Simulation summary

At the LAK ΔSCF on r²SCAN geometries level, an O atom (neighbours Ga at 1.86 Å (which has 4 O), Ga at 1.90 Å (4 O), In at 2.10 Å (5 O); 2.21 Å from the defect) at an O vacancy holding one H (charge +1; as H on metal; the missing O was bonded to 3 Ga; nearest metals Ga at 1.9 Å, Ga at 2.1 Å, Ga at 2.3 Å, In at 3.0 Å and Ga at 3.4 Å) in In-Ga-O in the amorphous phase (In:Ga at. ratio 1:5) (remark: not checked against measurements; a learned potential made the glass; without the cell's charged background, about 0.2 eV higher per unit of positive charge) shows a core-electron binding energy shift ΔCEBE of O 1s from the O mean in the defect-free film of 0.64 eV.
At the r2SCAN meta-GGA level, an O atom (bonded to 1 Ga and 2 Zn; 3.34 Å from the defect) at interstitial H (charge +1; as a hydroxyl; nearest metals Zn at 2.4 Å, Zn at 2.4 Å, In at 2.6 Å, Zn at 2.7 Å and In at 2.9 Å) in amorphous InGaZnO4 quenched at 3 K/ps (remark: not checked against measurements; a learned potential made the glass; without the cell's charged background, about 0.2 eV higher per unit of positive charge; with the core hole its sign may differ) shows an O 1s binding energy shift in the initial-state approximation, relative to the O mean in the pristine film of -0.27 eV and an O 1s BE shift (initial state only, same atom, defective minus pristine) of 0.03 eV.
According to r²SCAN + Boltzmann transport with a constant mean free path, In2Pd8Se (space group No. 123) (r2SCAN-relaxed structure) (remark: this method missed its lab check) has a low-field ordinary Hall constant at 295 K for a field applied along the a direction (positive if hole-like) of 4.90 ×10⁻¹⁰ m³/C, a low-field ordinary Hall coefficient RH at 295 K for B ∥ c of 5.85 ×10⁻¹⁰ m³/C and a direction-averaged ordinary low-field Hall coefficient RH at 295 K (negative for electrons) of 5.22 ×10⁻¹⁰ m³/C.
At the r²SCAN ΔSCF on r²SCAN+rVV10 geometries level, a Ti atom (bonded to 4 Br, and to 2 O of the surface) of intact adsorbed TiBr4 on amorphous Al2O3 with 7.2 OH per nm² (coverage 0.90 per nm²) (remark: not checked against measurements; one small patch, and a learned potential made the glass; the surface is metastable, as it has a lower form; partly dissociated, with a bond stretched by over 18%; a bond of the surface opens; less sure for a transition metal in a compound) shows an initial-state term of ΔEB(Ti 2p3/2) relative to Ti attached to 4 Br in TiBr4 gas of -0.46 eV.
At the HSE06 hybrid DFT level, interstitial H near the interface of SiO2 on Si(001) (7.1 Å into the Si from interface 1, bonded to 2 Si at charge +1, bonded to 1 Si at charge -1) (remark: one site in one model; a metastable level; its depth differs with its charge; this method missed its lab check; includes rebonding) shows an optical (vertical) transition level ε_opt(-1→0) above the valence band edge of Si of 0.34 eV, an energy gained by relaxing the defect in charge state 0 from the geometry of charge state -1 of 0.33 eV and a configuration coordinate displacement ΔQ for the 0/-1 transition of 5.1 amu^½ Å.
According to ωB97M-V//r²SCAN+rVV10, the reaction Hf* + 4 F* + Si(CH3)3(OCH3)(g) → Hf vacancy + HfF3(OCH3)(g) + SiF(CH3)3(g) at a top Hf atom (originally bonded to 5 F and 1 O) on amorphous HfO2 with 6.7×10¹⁴ F atoms/cm² (1.19 nm² surface cell) (remark: r2SCAN+rVV10 missed its lab check on which materials etch; one patch of a glass that a learned potential made; the surface is metastable, as it has a lower form) has an energy change of the overall reaction per etched atom of 4.31 eV.
According to HSE06 on r²SCAN geometries, a Zn atom (bonded to 4 O; 2.90 Å from the defect) at an O vacancy (charge +2; the missing O was bonded to 4 Zn; nearest metals Zn at 1.7 Å, Zn at 2.1 Å, Zn at 2.9 Å, Zn at 2.9 Å and Zn at 3.0 Å) in In-Zn-O in the amorphous phase (In:Zn at. ratio 1:5) (remark: such values missed their lab check; a learned potential made the glass) has a C_Q (e²qQ/h) of ⁶⁷Zn of 28.1 MHz.
According to LAK on r²SCAN geometries, a Zn atom (bonded to 4 O; 2.42 Å from the defect) at interstitial H (charge +1; as a hydroxyl; nearest metals Zn at 2.4 Å, In at 2.7 Å, In at 2.7 Å, Zn at 2.8 Å and In at 2.9 Å) in In-Zn-O in the amorphous phase (In:Zn at. ratio 2:1) (remark: such values missed their lab check; a learned potential made the glass; includes a lasting rearrangement of the glass; the sign means little, as η is near 1) has a C_Q (e²qQ/h) of ⁶⁷Zn of 21.4 MHz.
According to r²SCAN molecular dynamics, the recoil ejection of F from the surface of rearranged form of amorphous SiO2 with F (kick along the outward normal to the F atom, which has 1 F-Si bond to the surface and is outermost, 1.45 nm² cell at 0 K) (remark: not checked against measurements; a learned potential made the glass; from the kinematics of one elastic head-on hit from behind, so not a sputtering threshold) has an E_min for He ions to deliver the threshold recoil of 14.9 eV, an E_min for Ne ions to deliver the threshold recoil of 8.58 eV, an E_min for Ar ions to deliver the threshold recoil of 9.81 eV, an E_min for Kr ions to deliver the threshold recoil of 14.2 eV, an E_min for Xe ions to deliver the threshold recoil of 19.4 eV and an incident e⁻ energy at the onset of ejection by direct momentum transfer of 69.5 keV.
At the HISS level, trivalent Si (one dangling bond, neighbors Ge, O and Si) near the interface between SiO2 and (001)-oriented Si0.5Ge0.5 epitaxially strained to Si (0.7 Å into the Si0.5Ge0.5 from interface 2, total charge 0, reaction: Si• + H2O → Si-OH + H) (remark: one path at one site in one model; the released atom ends up bonded, not free; not checked against measurements) shows an energy barrier from the initial state to the transition state of 0.10 eV, an ETS − EFS of 0.99 eV and a reaction energy (negative = exothermic) of -0.89 eV.
According to PBEsol ΔSCF on r²SCAN+rVV10 geometries, a C atom (bonded to 3 H and Al, and to Ir of the surface) of intact adsorbed AlMe2(OiPr) on bare Ir(111) (coverage 0.98 per nm²) (remark: not checked against measurements; partly dissociated, with a bond stretched by over 18%) has a ΔBE (C 1s, adsorbate-free surface WF added) vs. C bonded to 3 H and Al in the gas-phase DMAI monomer, AlMe2(OiPr) of -0.29 eV.
According to PBEsol + Kubo-Greenwood, B randomly substituted for Si in Si2Ti (space group No. 70) (11.9 defects per 100 lattice sites, i.e. 18% of the Si sublattice, static lattice, directionally averaged) (remark: not checked against measurements) has a residual electrical resistivity of 78.8 μΩ cm and a ρ_res/c (c = defect concentration) of 6.6 μΩ cm per % of sites.